Simulation summary

## molybdenite (molybdenum(IV) sulfide) (P63/mmc, No. 194), Cl–C defect pair (Cl_S–C_S), 2H polytype, at the measured lattice, charge +1, C3v symmetry, local vibrational mode: the highest of 2
DFT (r2SCAN) results
KE(defect C)/KE(mode): 0.90
kinetic energy distribution (KED) fraction for one molybdenum atom 2.00 Å from the defect's carbon: 0.03
greater of the fractional contributions to the mode kinetic energy from the 2 Mo neighbours 2.01 Å away from the C of the defect: 0.03
fraction of the mode's kinetic energy on a Mo atom 2.01 Å from the defect's C atom (smaller fraction of 2 such atoms): 0.03
polar angle θ of the displacement relative to c (defect C): 3 deg

## bimolecular gas-phase exchange Si(OCH3)4 + GeH4 → SiH(OCH3)3 + GeH3OCH3
ωB97M-V//ωB97X-D3(BJ) results
remark: not checked against measurements
enthalpy of reaction at 298 K: 102.9 kJ mol⁻¹
reaction Gibbs energy Δ_rG at 100 °C and 1 bar: 86.0 kJ mol⁻¹
reaction Gibbs energy Δ_rG at 200 °C and 1 bar: 81.0 kJ mol⁻¹
reaction Gibbs energy Δ_rG at 300 °C and 1 bar: 75.9 kJ mol⁻¹
reaction Gibbs energy Δ_rG at 400 °C and 1 bar: 70.8 kJ mol⁻¹

## α-cristobalite SiO2(101) surface with 4.9 single silanol groups per nm², band of the antisymmetric C-H stretch of CH3 bonded to O (4 modes per cell) at the reacting site after the step O-Hf(OMe)3* + H2S → O-Hf(OMe)2(SH)* + MeOH (earlier: Hf(OMe)4 monomer binds at O-H and loses OMe as MeOH), 1.6 nm² cell
rev-vdW-DF2 results
remark: the product may have lower forms
average length of the stretching bonds: 1.104 Å

## the reaction Rh(acac)(CO)2* → Rh(CH3C(O)CHC(CH2)O)(CO)2* + H* on Rh(211) precovered with 11.2 B per nm², 1.78 nm² cell, acac: acetylacetonate
rev-vdW-DF2 results
remark: this method missed its lab check on clean surfaces' barriers; it binds differently on the clean surface
change in transition-state energy from the clean surface, with both energies relative to the gas: 0.73 eV

## solid C3H6AsN (SMILES C[As](C)C#N), molecular crystal, space group P-1, 2 formula units per primitive cell
r2SCAN-D4//rev-vdW-DF2 results
remark: the same calculation in rev-vdW-DF2 missed its lab check on differences between like compounds; melting and decomposition are ignored; the crystal's vibrations may need more k-points
log10 vapour pressure (Pa) at -25 °C: 0.8
log10 vapour pressure (Pa) at 25 °C: 3.1
log10 vapour pressure (Pa) at 75 °C: 4.8
sublimation temperature at 1 Torr vapor pressure: 274 K

## ZrSiO4 (zirconium orthosilicate) (I41/amd, No. 141), H–Y defect pair (H_i–Y_Zr), charge -1, spin 1/2, about C1 symmetry, nucleus: O with 1 Si at 1.61 Å and 2 Zr at 2.18 to 2.20 Å, 2.2 Å from the atom with the most spin
DD-PBE0 on HSE06 geometries results
remark: this charge is never the stable one
¹⁷O hyperfine coupling (A_xx + A_yy + A_zz)/3: 5.70 MHz
uniaxial hyperfine constant b of the oxygen-17 nucleus (A∥ = a + 2b): -2.25 MHz
spin density integrated over the atom's Voronoi cell: 0.047 electrons

## rutile (titania), Re-on-Ti substitution, net spin 1 μB at charge +2 and 2 μB at charge +1, in a metastable form at charge +1
HISS + one-dimensional multiphonon theory with HSE06 coupling results
remark: depends on the cell's size; the host also self-traps holes; from an extrapolated curve; depends on where the coupling is taken; such values missed their lab check badly, and real capture can be far faster
σ_p (direct multiphonon, 300 K, q = +1): 4.9e-20 cm²

## rhombohedral LaAlO3 (R-3c), vacancy of La, net spin 4 μB at charge +1 and 3 μB at charge 0
hybrid DFT (HSE06) results
remark: the spin is unsure; such energies were too low in their lab check
vertical PL energy, conduction band electron captured by the defect at q = +1: 4.22 eV
E_abs for hole photoemission to the valence band from q = +1 (vertical): 1.25 eV